Calculated properties

compound & system & method & remark & result \\
\hline
amorphous Ga-Zn-O with Ga:Zn = 2:1 & O atom (bonded to 2 Ga and 1 Zn at 1.82 to 2.06 Å), defect-free quenched configuration #8 & r²SCAN with semicore states & such values missed their lab check; a learned potential made the glass; the sign means little, as η is near 1 & nuclear quadrupole coupling constant C_Q of ¹⁷O -5.34 MHz \\
amorphous In-Ga-O with In:Ga = 1:5 & O atom (bonded to 2 In and 1 Ga; 3.21 Å from the defect) at an O vacancy holding one H (charge -1; as H on metal; the missing O was bonded to 1 In and 2 Ga; nearest metals In at 1.8 Å, Ga at 2.0 Å, Ga at 2.2 Å, Ga at 3.3 Å and Ga at 3.5 Å) & DFT (r2SCAN) & such values missed their lab check; a learned potential made the glass; metals trap two of the electrons, and in HSE06 such forms are almost never as stable as charge +1 & nuclear quadrupole coupling constant C_Q of ¹⁷O 3.47 MHz; η$_{Q}$ 0.44 \\
amorphous In-Ga-Zn-O (In:Ga:Zn = 1:4:1) & O atom (bonded to 1 In and 2 Ga; 2.26 Å from the defect) at an O vacancy with one H 3.1 Å away (charge -1; as H on metal; the missing O was bonded to 3 Ga; the metals nearest to the vacant site are Ga at 1.6 Å, Ga at 2.3 Å, Ga at 2.6 Å, Ga at 3.0 Å and Zn at 3.2 Å) & LAK on r²SCAN geometries & such values missed their lab check; a learned potential made the glass; it may ionize in a larger cell; metals trap two of the electrons, and in HSE06 such forms are almost never as stable as charge +1; includes a lasting rearrangement of the glass & nuclear quadrupole coupling constant C_Q of ¹⁷O 4.71 MHz \\
amorphous In-Ga oxide (In:Ga = 1:1) & O atom (bonded to 1 In and 2 Ga; 1.81 Å from the defect) at an O vacancy (charge 0; the missing O was bonded to 1 In and 2 Ga; nearest metals Ga at 1.4 Å, In at 1.9 Å, Ga at 2.2 Å, In at 3.6 Å and Ga at 3.7 Å) & DFT (r2SCAN) & such values missed their lab check; a learned potential made the glass & nuclear quadrupole coupling constant C_Q of ¹⁷O 4.90 MHz; η$_{Q}$ 0.57 \\
amorphous In-Zn-O with In:Zn = 1:2 & O atom (bonded to 1 In and 3 Zn; to 2 In and 2 Zn without the defect; 2.67 Å from the defect) at an O vacancy holding two H (charge 0; as two H on metals; the missing O was bonded to 2 In and 1 Zn; nearest metals Zn at 1.8 Å, In at 1.9 Å, In at 2.4 Å, In at 3.1 Å and Zn at 3.6 Å) & DFT (r2SCAN) & such values missed their lab check; a learned potential made the glass & nuclear quadrupole coupling constant C_Q of ¹⁷O -2.73 MHz; η$_{Q}$ 0.83 \\
amorphous In-Ga-Zn-O (In:Ga:Zn = 3:2:1) & O atom (bonded to 1 In and 2 Ga; 3.74 Å from the defect) at interstitial H (charge -1; as H on metal; nearest metals Zn at 1.7 Å, In at 2.0 Å, Ga at 3.0 Å, In at 3.3 Å and Zn at 3.4 Å) & HSE06 on r²SCAN geometries & such values missed their lab check; a learned potential made the glass; usually not the lowest form at this charge; includes a lasting rearrangement of the glass & nuclear quadrupole coupling constant C_Q of ¹⁷O 4.21 MHz \\
amorphous In-Ga oxide (In:Ga = 3:1) & O atom (bonded to 3 In and 1 Ga; 3.03 Å from the defect) at an O vacancy (charge +2; the missing O was bonded to 2 In and 1 Ga; nearest metals Ga at 2.3 Å, In at 2.5 Å, In at 2.5 Å, Ga at 2.6 Å and In at 2.9 Å) & LAK on r²SCAN geometries & such values missed their lab check; a learned potential made the glass & nuclear quadrupole coupling constant C_Q of ¹⁷O -3.35 MHz \\
amorphous In-Zn-O with In:Zn = 1:1 & O atom (bonded to 4 In at 2.12 to 2.45 Å), defect-free quenched configuration #5 & LAK on r²SCAN geometries & such values missed their lab check; a learned potential made the glass & nuclear quadrupole coupling constant C_Q of ¹⁷O -1.40 MHz \\
amorphous In-Ga-Zn-O (In:Ga:Zn = 1:2:1) & O atom (bonded to 3 Ga; 3.88 Å from the defect) at an O vacancy holding two H (charge +2; as one H on metal and a hydroxyl; the missing O was bonded to 2 In, 1 Ga and 1 Zn; nearest metals Zn at 2.0 Å, In at 2.2 Å, In at 2.3 Å, Ga at 2.5 Å and In at 3.4 Å) & DFT (r2SCAN) & such values missed their lab check; a learned potential made the glass & nuclear quadrupole coupling constant C_Q of ¹⁷O 4.29 MHz; η$_{Q}$ 0.53 \\
amorphous Ga2O3 & O atom (bonded to 3 Ga; 2.75 Å from the defect) at an O vacancy holding two H (charge +2; as one H on metal and a hydroxyl; the missing O was bonded to 3 Ga; nearest metals Ga at 1.8 Å, Ga at 1.9 Å, Ga at 2.3 Å, Ga at 3.0 Å and Ga at 3.7 Å) & DFT (r2SCAN) & such values missed their lab check; a learned potential made the glass & nuclear quadrupole coupling constant C_Q of ¹⁷O 4.86 MHz; η$_{Q}$ 0.60 \\
amorphous In-Ga-Zn-O (In:Ga:Zn = 2:1:2) & O atom (bonded to 2 In and 2 Zn; 2.96 Å from the defect) at an O vacancy holding one H (charge +1; as H on metal; the missing O was bonded to 1 Ga and 3 Zn; nearest metals Zn at 2.0 Å, Zn at 2.2 Å, Ga at 2.3 Å, Zn at 2.7 Å and Zn at 3.3 Å) & DFT (r2SCAN) & such values missed their lab check; a learned potential made the glass & nuclear quadrupole coupling constant C_Q of ¹⁷O 3.75 MHz; η$_{Q}$ 0.61 \\
amorphous In-Zn-O with In:Zn = 5:1 & O atom (bonded to 3 In; 2.55 Å from the defect) at an O vacancy holding one H (charge +1; as H on metal; the missing O was bonded to 4 In; nearest metals In at 2.1 Å, In at 2.2 Å, In at 2.2 Å, In at 2.4 Å and In at 3.8 Å) & LAK on r²SCAN geometries & such values missed their lab check; a learned potential made the glass; includes a lasting rearrangement of the glass & nuclear quadrupole coupling constant C_Q of ¹⁷O 5.19 MHz \\